Calculated properties

DFT (r2SCAN) predicts that Sn₄Pt₃NiBa₂ (space group P4̄m2) has a resistivity times mean free path along worst axis of 41.2 ×10⁻¹⁶ Ω m². DFT (r2SCAN) predicts that CuVSi₂ (space group P4/nmm) has a resistivity times mean free path along worst axis of 66.4 ×10⁻¹⁶ Ω m².